Task: estimate the transition-state theory on rev-vdW-DF2//r2SCAN+rVV10 result for the reaction O-H* + Ru(dmbd)(CO)3 → O-Ru(CO)3(dmbd·H)* (Ru(dmbd)(CO)3 = tricarbonyl(2,3-dimethylbutadiene)ruthenium) at a full inhibitor layer of trimethoxy(propyl)silane (bound by Si(nPr)(OMe)3 + H* → SiC5H13O2* + CH4O; 2.8 per nm²) on amorphous SiO<sub>2</sub> surface with an OH density of 4.1 nm⁻² (1.45 nm² cell, gas at 10 Pa) (remark: not checked against measurements; from a constrained structure, not a true saddle; one patch of a glass that a learned potential made; the final products' energy is unknown; the slab has a lower form; with estimated vibrations).
Answer: log10 of the net rate per site in s⁻¹ at 150 °C, ignoring competing reactions -65.3, log10 of the net rate per site in s⁻¹ at 250 °C, ignoring competing reactions -53.5 and log10 of the net rate per site in s⁻¹ at 350 °C, ignoring competing reactions -45.5